According to r²SCAN, Y2Ag2In3 (C2/m) has a density of 7.470 g/cm³, a mean distance to the nearest neighbour of 2.890 Å, a lattice constant a of 10.99 Å, a lattice constant b of 4.492 Å, a lattice constant c of 7.304 Å and a β of the conventional cell of 114.6 °.

According to HSE, Ba4SnCl10 (I4/m) has a density of 3.557 g/cm³, a mean distance to the nearest neighbour of 3.090 Å, a lattice constant a of 11.47 Å, a lattice constant c of 7.257 Å and a mean distance from the Cl site to its first shell of neighbours of 3.402 Å.